Simulation summary

compound & space group & case & theory & remark & result & experimental value \\
\hline
U2OsC2 & I4/mmm & +3.6% biaxial strain parallel to (001), zero out-of-plane strain & PET-OMat-S (machine-learned potential) & - & strain energy per atom 49.05 meV per atom; average in-plane normal stress (+ tensile, − compressive) 13.59 GPa & - \\
beta-PbO2 & - & - & DFT (PBEsol) & - & reflectivity at 589 nm 20.90 %; real refractive index (589 nm) 2.489; extinction coefficient at 589 nm 0.644; real refractive index (193 nm) 2.095; extinction coefficient at 193 nm 0.817 & refractive index 2.3 (at 589 nm) \\
Y3AlTe6 & R-3 & external pressure of 1 GPa & hybrid DFT (HSE06) & - & theoretical band gap 0.9 eV & - \\
HfPtTe4 & P2/m & - & vdW-DF2 & - & heat of formation -0.5 eV atom⁻¹ & - \\
RhTeBr & P3m1 & - & hybrid DFT (HSE06) & - & theoretical band gap 1.4 eV & - \\
BiBr3 & P21/c & +0.5% strain applied along the [010] axis & rev-vdW-DF2 & - & strain energy per atom 0.019 meV per atom; uniaxial tensile stress (negative in compression) 0.086 GPa & - \\
AcMnTeO6 & P312 & - & hybrid DFT (HSE06) & doubtful: the run may have ended in a false, metastable or unconverged electronic or spin state & maximum site-projected spin moment 3.898 Bohr magnetons & - \\
Mg2Y2Rh4SnSi3 & C2/m & P-1-ordered, unlike-pair fraction 46% & hybrid DFT (HSE06) & doubtful: it includes the strain energy of another functional's geometry & heat of formation -1.0 eV atom⁻¹ & - \\
W2V2S5Te3 & P3m1 & - & r2SCAN+D3(BJ) & - & density 6.905 g/cm^3; mean NN distance 2.465 Å; unit-cell edge length a 3.307 Å; lattice constant c 25.72 Å; average distance from the V site to its 6 nearest neighbors 2.511 Å & - \\
β-KrF2 & - & - & B1WC & - & theoretical band gap 4.9 eV & - \\
Re2SiGe & P21 & - & MS0 & doubtful: it includes the strain energy of another functional's geometry & heat of formation 0.0 eV atom⁻¹ & - \\
Y4Pt3Ga & Pmm2 & - & MN15-L & - & theoretical band gap 0.0 eV & - \\
Mn2Ta2CSi2 & I4/mmm & - & hybrid DFT (HSE06) & - & magnetic moment per atom 0.9 μB/atom & - \\
C14H8Se2 & P21/c & - & HSE06+D3(BJ) & doubtful & orientationally averaged effective hole mass (harmonic average) 3.269 m0 & - \\
Fe4Al & I4/m & - & PET-OMat-S (machine-learned potential) & - & elastic stiffness coefficient c11 169.3 GPa; elastic stiffness coefficient c12 134.9 GPa; elastic stiffness coefficient c13 98.09 GPa; elastic stiffness coefficient c33 206.5 GPa; elastic stiffness coefficient c44 65.47 GPa & - \\
simple cubic Bi & - & - & PBEsol+D3(BJ) & - & theoretical band gap 0.0 eV & Bi (phase not stated): band gap 0.8 eV (monolayer, planar honeycomb bonded to SiC(0001), topologically nontrivial gap) \\